1. HfRb2S4 (Pbca, No. 61): HSE calculated energy band gap 3.07 eV